First-principles data

r2SCAN molecular dynamics gives the recoil ejection of Si(OH) from the surface of Si0.5Ge0.5(100) with each dimer's Si capped by OH and its Ge by H, in an anti-aligned (alternating-side) pattern along the row (Si at z_top − 2.18 Å (z_top = highest atom), Si(OH) kicked as one unit along the outward normal, bonded to the surface via 2 Si-Si and 1 Si-Ge, A = 1.22 nm², T = 0 K, 8.413 eV recoil, single trajectory) a magnetic moment within the Si(OH)'s atomic spheres (at 103.29 fs) of 0.16 μB and a magnetic moment within the Si(OH)'s atomic spheres (at 130.29 fs) of 0.18 μB.

r2SCAN on HSE06 geometries predicts that a Sr-on-Hf substitution (SrHf) in ordered Hf0.5Zr0.5O2 [Pc] (polar orthorhombic phase, Hf and Zr in alternate (001) planes, charge -1, spin 1/2, about C1 symmetry, nucleus: Zr with 7 O at 2.03 to 2.29 Å, 4.01 Å from the atom with the most spin) (remark: this charge is never the stable one; the isotropic part is numerically unsure by about 3 MHz; the isotropic part lacks core polarization; in a test radical the isotropic part was over 25% off the all-electron value) has an isotropic ⁹¹Zr hyperfine coupling a of -14.3 MHz.

r2SCAN molecular dynamics predicts that a primary knock-on aluminum atom in AlAs [F-43m] (144-atom simulation box at 0 K, 4 bonded As neighbours, knock-on along [-1 -0.72 0.65] at 11° to the direction towards one of them, As atom 2.4 Å forward along the recoil axis and 0.5 Å off it) (remark: not checked against measurements) has an energy stored in the relaxed damage (after a recoil of 22.6 eV) of 7.78 eV and an energy stored in the relaxed damage (after a recoil of 24.8 eV) of 8.19 eV.

RPBE//rev-vdW-DF2 predicts that the reaction CoCp2(g) + Si2H6(g) → CoSi2(s) + 5 C2H2(g) + 3 H2(g) (remark: this method missed its lab check, putting depositions too far uphill) has an electronic reaction energy of 7.75 eV, a reaction free energy with each gas at 1 bar (200 °C) of 3.15 eV, a reaction free energy with each gas at 1 bar (300 °C) of 2.30 eV and a reaction free energy with each gas at 1 bar (400 °C) of 1.44 eV.